Compound & Method & Remark & Result \\
\hline
polar dissociation of an isolated BBr$_2$(SH) molecule to BBr$_2$⁺ and SH⁻ by electron impact & PBE0-D3(BJ)//ωB97X-D3(BJ) & not checked against measurements & thermochemical threshold at 0 K 9.42 eV \\
the reaction AlCl3F* → AlCl3* + F* on Al-terminated γ-TiAl(110) & r²SCAN+rVV10//rev-vdW-DF2 & the same calculation in rev-vdW-DF2 missed its lab check; the slab's lower magnetic state isn't used & activation energy (E$_a$) relative to the adsorbed reactant state 0.39 eV \\